PBEsol predicts that ordered K0.5Rb1.5Al2As2O (P1, #1) has a volume of 23.4 Å³ per atom. mBEEF predicts that the (100) surface of YCu2Ga2 (P4/nmm) (6.1 Å film) has a density of states within about 0.2 eV of the Fermi level of 0.642 states/eV per atom. PET-OMAD-S (machine-learned potential) gives a (10-10)-oriented surface of SrAu2Ga (P63/mmc, #194) (film 11.7 angstroms in thickness) a surface energy of 0.99 J/m². r2SCAN+rVV10 gives Ir-site Au (next to 8 Ir and 4 Ru) in RuIr3 (P4/mmm, #123) (1/24 substitution) a substitution energy of 1.41 eV. HSE06 predicts that a (1 0 0)-oriented surface of LaZrTe3 (C2/m, #12) (film 12.6 angstroms in thickness) has a work function of 3.79 eV. r²SCAN gives Te-site S in Sc6CuTe2 (P-62m, #189) (1/6 substitution) a lattice constant a of 7.704 Å, a lattice constant c of 3.749 Å, a mean distance from the doped site to its 9 nearest neighbours of 2.912 Å and a change in volume per atom of -2.368 %. r2SCAN+SOC predicts that a neutral Al-site vacancy in ZrGaAl2 (I4/mmm, #139) (36 atoms per supercell) has a density of states within about 0.4 eV of the Fermi level of 0.362 states/eV per atom. HSE06 gives neutral Ti on the Sb site (next to 10 Ti) in Ti10ZnSb5 (C2, #5) (32 atoms per supercell) (remark: doubtful: the average over energy may be far from the value at the Fermi level itself, and can even change the other way) a density of states within about 0.4 eV of the Fermi level of 0.566 states/eV per atom. PBEsol+DMFT predicts that a neutral Hf-site vacancy (site 1 of 2) in Hf4NbC5 (C2/m, #12) (30 atoms per supercell) has a largest lasting moment of a d shell in the paramagnet of 0.043 μB and a largest instantaneous moment of a d shell of 1.639 μB. rev-vdW-DF2 predicts that a (0 1 0)-oriented surface of Cu2CdSiSe3Te (Cm, #8) (film 4.1 angstroms in thickness) has an electron affinity of 4.09 eV. PET-OMAD-S (machine-learned potential) gives the (010) surface of Pt7Cu4 (P-1) (9.2 Å film) a surface energy of 2.01 J/m². r²SCAN predicts that Mo substituting for Mn in MgMnPt2 (P4/mmm) (1 in 8) (remark: not the ground state) has a density of states within about 0.4 eV of the Fermi level of 0.353 states/eV per atom, a spin polarisation near the Fermi level of 10.86 %, a net spin moment of the cell of 33.36 μB and a largest spin moment on one atom of 4.130 μB. rMS-RPBEl gives neutral Ge on the Al site (4-fold site) in LaAgAl4Ge2 (R-3m, #166) (32 atoms per supercell) a density of states within about 0.4 eV of the Fermi level of 0.297 states/eV per atom. r2SCAN+D3(BJ) gives a sheet of Nb2CSe2 (P-3m1) (1 layer) a work function of 5.21 eV. MACE-MPA-0 (machine-learned potential) gives Au substituting for Hg (site 1 of 2) in MgCd3Hg2S6 (Cm) (1 in 6) a substitution energy of 0.83 eV. MN15-L gives a neutral As-site vacancy (next to 1 As and 3 Pt) in Pt3AuAs8 (R-3, #148) (24 atoms per supercell) a density of states within about 0.4 eV of the Fermi level of 0.290 states/eV per atom. PBEsol gives Si-site Li (site 1 of 2) in 4H-SiC (P63mc, #186) (1/16 substitution) (remark: doubtful: the moment doesn't fit the electron count, so bands are partly filled on this k-mesh) a net spin moment of the cell of 1.436 μB and a largest spin moment on one atom of 0.151 μB. HSE06 predicts that neutral Sn on the S site (next to 1 Pb and 5 Sn) in PbSn4S5 (I4, #79) (supercell size: 30 atoms, reference: pure elements) (remark: doubtful: it includes the strain energy of another functional's geometry) has a formation energy of 1.85 eV. r2SCAN+SOC gives the (101) surface of La4RhPd (P4/mcc) (7.1 Å film) a density of states within about 0.2 eV of the Fermi level of 1.139 states/eV per atom. r²SCAN gives a (11-20)-oriented surface of BaOsF6 (R-3m, #166) (film 7.5 angstroms in thickness) a magnetic moment of 0.25 μB per atom. optPBE-vdW predicts that CuAg3Zn2Ge2Se8 (C2) (remark: doubtful: it includes the strain energy of another functional's geometry) has a formation energy of -0.29 eV per atom. r²SCAN predicts that a neutral F vacancy (next to 1 Al) in Ag2CoAlF7 (Imma) (44-atom cell, from the pure elements) has a formation energy of 4.27 eV. HSE06 gives the (110) surface of YPdNiIn (F-43m) (7.0 Å film) a density of states within about 0.2 eV of the Fermi level of 0.529 states/eV per atom. MACE-MPA-0 (machine-learned potential) gives Cd-site In (site 7 of 7) in Cd7Se5Te2 (R3m, #160) (1/21 substitution) a substitution energy of 0.61 eV. HSE06 predicts that La substituting for Y in double perovskite Ba2YSbO6 (Fm-3m) (1 in 4) has a lattice constant a of 8.475 Å, a mean distance from the doped site to its 6 nearest neighbours of 2.297 Å and a change in volume per atom of 2.211 %. optPBE-vdW gives a (11-20)-oriented surface of ZrNiCuAl (P-6m2, #187) (film 8.3 angstroms in thickness) (remark: doubtful: it includes the strain energy of another functional's geometry) a surface energy of 1.92 J/m². r²SCAN gives a (1 1 0)-oriented surface of Ta5Mo (P4/mmm, #123) (film 9.2 angstroms in thickness) a surface energy of 2.62 J/m². HSE06 gives a (0 0 1)-oriented surface of Tl2ZnF4 (I4/mmm, #139) (film 13.8 angstroms in thickness) an ionization energy of 6.77 eV. Stillinger-Weber (force field) predicts that ordered Zn0.5Hg0.5Se0.25Te0.5S0.25 (P1, #1) has a bulk modulus of 61 GPa. HSE06 gives a (1 0 0)-oriented surface of perovskite SrHfS3 (Pnma, #62) (film 7.0 angstroms in thickness) an electron affinity of 3.60 eV. PBEsol+DMFT predicts that FeCo5Zn2 (I4/mmm) has a largest lasting moment of a d shell in the paramagnet of 2.275 μB and a largest instantaneous moment of a d shell of 2.585 μB. HSE06 gives a neutral O-site vacancy in SrScPO (Pmc21, #26) (32 atoms per supercell) (remark: doubtful) a calculated widest gap near the Fermi level of 1.235 eV.